DFT results

formula & case & theory & remark & result \\
\hline
amorphous In-Ga-Zn oxide (In:Ga:Zn = 1:4:1) & Ga atom (neighbours O at 1.83, 1.86 and 1.92 Å; H at 1.55 Å; nearest metal Zn at 2.95 Å; 1.55 Å from the defect) at interstitial H (charge -1; as H on metal; nearest metals Ga at 1.6 Å, Ga at 2.9 Å, Ga at 3.1 Å, In at 3.2 Å and In at 3.2 Å) & DFT (r2SCAN) & such values missed their lab check; a learned potential made the glass; usually not the lowest form at this charge; includes a lasting rearrangement of the glass & gallium-71 quadrupolar coupling C_Q -22.5 MHz; electric-field-gradient (EFG) asymmetry η 0.62 \\
amorphous InGaZnO4 (cooled at 270 K/ps) & Ga atom (bonded to 4 O and 1 H; to 5 O without the defect; 1.82 Å from the defect) at an O vacancy holding one H (charge +1; as H on metal; the missing O was bonded to 1 In, 1 Ga and 1 Zn; nearest metals Ga at 1.8 Å, Zn at 1.9 Å, In at 2.2 Å, Zn at 3.2 Å and Ga at 3.2 Å) & LAK on r²SCAN geometries & such values missed their lab check; a learned potential made the glass & gallium-71 quadrupolar coupling C_Q -17.5 MHz \\
indium gallium oxide (amorphous, 1 In per 1 Ga) & Ga atom (bonded to 4 O at 1.81 to 1.92 Å), undefected host, quenched structure no. 4 & LAK on r²SCAN geometries & such values missed their lab check; a learned potential made the glass & gallium-71 quadrupolar coupling C_Q 21.2 MHz \\
gallium zinc oxide (amorphous, 2 Ga per 1 Zn) & Ga atom (bonded to 4 O; 3.02 Å from the defect) at an O vacancy (charge 0; the missing O was bonded to 1 Ga and 2 Zn; nearest metals Zn at 1.3 Å, Ga at 1.8 Å, Zn at 2.8 Å, Ga at 3.0 Å and Zn at 3.1 Å) & DFT (r2SCAN) & such values missed their lab check; a learned potential made the glass; includes a lasting rearrangement of the glass & gallium-71 quadrupolar coupling C_Q 20.0 MHz; electric-field-gradient (EFG) asymmetry η 0.77 \\
a-In–Ga–Zn–O with cation ratio In:Ga:Zn = 4:2:3 & Ga atom (bonded to 4 O at 1.81 to 1.87 Å) (the lower in coupling of 2 such), undefected host, quenched structure no. 1 & r²SCAN with semicore states & such values missed their lab check; a learned potential made the glass; the sign means little, as η is near 1 & gallium-71 quadrupolar coupling C_Q 13.9 MHz \\
indium gallium oxide (amorphous, 1 In per 2 Ga) & Ga atom (bonded to 4 O at 1.82 to 1.87 Å) (the higher in coupling of 2 such), undefected host, quenched structure no. 2 & HSE06 on r²SCAN geometries & such values missed their lab check; a learned potential made the glass & gallium-71 quadrupolar coupling C_Q 13.2 MHz \\
amorphous In-Ga-Zn oxide (In:Ga:Zn = 1:1:4) & Ga atom (bonded to 4 O; 3.17 Å from the defect) at interstitial H (charge -1; as a hydroxyl; nearest metals Zn at 2.5 Å, Zn at 2.5 Å, Zn at 2.5 Å, Zn at 2.6 Å and Zn at 3.1 Å) & HSE06 on r²SCAN geometries & such values missed their lab check; a learned potential made the glass; metals trap two of the electrons, and in HSE06 such forms are almost never as stable as charge +1 & gallium-71 quadrupolar coupling C_Q -7.0 MHz \\
a-In–Ga–Zn–O with cation ratio In:Ga:Zn = 1:2:1 & Ga atom (bonded to 5 O at 1.86 to 2.07 Å), undefected host, quenched structure no. 4 & LAK on r²SCAN geometries & such values missed their lab check; a learned potential made the glass & gallium-71 quadrupolar coupling C_Q 9.3 MHz \\
a-In–Ga–Zn–O with cation ratio In:Ga:Zn = 1:1:2 & Ga atom (bonded to 4 O at 1.83 to 1.89 Å), undefected host, quenched structure no. 5 & LAK on r²SCAN geometries & such values missed their lab check; a learned potential made the glass & gallium-71 quadrupolar coupling C_Q -20.9 MHz \\
gallium zinc oxide (amorphous, 1 Ga per 2 Zn) & Ga atom (bonded to 4 O; 3.68 Å from the defect) at an O vacancy holding two H (charge +2; as one H on metal and a hydroxyl; the missing O was bonded to 2 Ga and 1 Zn; nearest metals Ga at 1.8 Å, Ga at 1.9 Å, Zn at 2.3 Å, Zn at 2.7 Å and Zn at 3.6 Å) & HSE06 on r²SCAN geometries & such values missed their lab check; a learned potential made the glass & gallium-71 quadrupolar coupling C_Q 14.8 MHz \\
amorphous In-Ga-Zn oxide (In:Ga:Zn = 1:3:2) & Ga atom (bonded to 4 O; 3.51 Å from the defect) at an O vacancy holding two H (charge +2; as one H on metal and a hydroxyl; the missing O was bonded to 2 In and 1 Ga; nearest metals Ga at 1.9 Å, In at 2.1 Å, In at 2.2 Å, Ga at 3.2 Å and Ga at 3.2 Å) & LAK on r²SCAN geometries & such values missed their lab check; a learned potential made the glass & gallium-71 quadrupolar coupling C_Q 14.9 MHz \\
amorphous Ga₂O₃ (a-Ga₂O₃) & Ga atom (bonded to 5 O; 2.99 Å from the defect) at interstitial H (charge -1; as a hydroxyl; nearest metals Ga at 2.2 Å, Ga at 2.7 Å, Ga at 3.0 Å, Ga at 3.2 Å and Ga at 3.3 Å) & LAK on r²SCAN geometries & such values missed their lab check; a learned potential made the glass; metals trap two of the electrons, and in HSE06 such forms are almost never as stable as charge +1; includes a lasting rearrangement of the glass & gallium-71 quadrupolar coupling C_Q -20.4 MHz \\
a-In–Ga–Zn–O with cation ratio In:Ga:Zn = 2:3:1 & Ga atom (bonded to 4 O; 3.71 Å from the defect) at interstitial H (charge -1; as H on metal; nearest metals Ga at 1.8 Å, In at 2.0 Å, Ga at 2.8 Å, Ga at 3.0 Å and Ga at 3.2 Å) & HSE06 on r²SCAN geometries & such values missed their lab check; a learned potential made the glass; usually not the lowest form at this charge & gallium-71 quadrupolar coupling C_Q 13.9 MHz \\
a-In–Ga–Zn–O with cation ratio In:Ga:Zn = 2:1:1 & Ga atom (bonded to 4 O; to 5 O without the defect; 3.24 Å from the defect) at interstitial H (charge -1; as H on metal; nearest metals In at 1.8 Å, Zn at 1.9 Å, Zn at 1.9 Å, Zn at 2.3 Å and Ga at 3.2 Å) & HSE06 on r²SCAN geometries & such values missed their lab check; a learned potential made the glass; usually not the lowest form at this charge & gallium-71 quadrupolar coupling C_Q 15.6 MHz \\
amorphous In-Ga-Zn oxide (In:Ga:Zn = 2:1:3) & Ga atom (bonded to 4 O; 3.43 Å from the defect) at an O vacancy (charge +2; the missing O was bonded to 2 In, 1 Ga and 1 Zn; nearest metals In at 2.2 Å, Ga at 2.3 Å, In at 2.3 Å, Zn at 2.9 Å and Zn at 3.4 Å) & LAK on r²SCAN geometries & such values missed their lab check; a learned potential made the glass; includes a lasting rearrangement of the glass; the sign means little, as η is near 1 & gallium-71 quadrupolar coupling C_Q -17.8 MHz \\
indium gallium oxide (amorphous, 1 In per 5 Ga) & Ga atom (bonded to 4 O; 3.84 Å from the defect) at an O vacancy holding one H (charge +1; as H on metal; the missing O was bonded to 1 In and 2 Ga; nearest metals Ga at 1.8 Å, In at 2.2 Å, Ga at 2.3 Å, Ga at 3.4 Å and Ga at 3.7 Å) & HSE06 on r²SCAN geometries & such values missed their lab check; a learned potential made the glass & gallium-71 quadrupolar coupling C_Q 14.3 MHz \\